Computed values

- TiO2 in C2, Al substituting for Ti (site 4 of 4), 12.5% Al: PBE total spin magnetic moment of the cell 1 μB, largest on-site spin moment 0.381 μB
- MnSb2F12, Sn substituting for Sb in a sheet, 16.7% Sn: PBEsol+U total spin magnetic moment of the cell 14 μB, largest on-site spin moment 4.683 μB
- trigonal Cd2MnS3 in P3m1, In dopant on a Cd site (site 2 of 2), with 5.56% indium: PBE (remark: not the ground state; doubtful: the moment doesn't fit the electron count, so bands are partly filled on this k-mesh) total spin magnetic moment of the cell 44.25 μB, largest on-site spin moment 4.117 μB
- β-Si3N4, O dopant on a N site (site 1 of 2), with 6.25% oxygen: PBEsol+D3 (remark: doubtful) total spin magnetic moment of the cell 0.095 μB, largest on-site spin moment 0.018 μB
- monoclinic LaLuTa2O8 in C2, neutral Ta self-interstitial, supercell size: 24 atoms: PBEsol total spin magnetic moment of the cell 1 μB, largest on-site spin moment 0.334 μB
- tetragonal ordered InP0.5As0.5 in P-4m2, neutral vacant As site, supercell size: 32 atoms: r²SCANh total spin magnetic moment of the cell 1 μB, largest on-site spin moment 0.052 μB
- hexagonal BaTiO3 in P63/mmc, In substituting for Ti (site 2 of 2), 1 in 6: LDA (remark: doubtful: the moment doesn't fit the electron count, so bands are partly filled on this k-mesh) total spin magnetic moment of the cell 0.879 μB, largest on-site spin moment 0.085 μB
- tetragonal GeSi2N4 in I-42d, In dopant on a Si site, with 25% indium: rSCAN total spin magnetic moment of the cell 1 μB, largest on-site spin moment 0.196 μB